cubic diamond (carbon), B$_\text{C}$-C$_\text{i}$ complex, charge 0, spin 1/2, about Cs symmetry, nucleus: C with 4 C at 1.35 to 1.54 Å, 1.35 Å from the atom with the most spin
functional: DD-PBE0 on HSE06 geometries
isotropic ¹³C hyperfine coupling constant: -22.7 MHz
anisotropic ¹³C HFC A$_{aniso}$ (A∥ = A$_{iso}$ + 2A_aniso): 2.04 MHz
Voronoi spin population of the atom: 0.002 electrons

3C-silicon carbide in F$\bar{4}$3m, Ag$_\text{Si}$, 3C polytype, charge -1, spin 1, about C3v symmetry, nucleus: C with 4 Si at 1.87 to 1.90 Å, 2.92 Å from the atom with the most spin, mean of 6 alike
functional: DD-PBE0 on HSE06 geometries
isotropic ¹³C hyperfine coupling constant: 8.01 MHz
anisotropic ¹³C HFC A$_{aniso}$ (A∥ = A$_{iso}$ + 2A_aniso): 1.92 MHz
Voronoi spin population of the atom: 0.035 electrons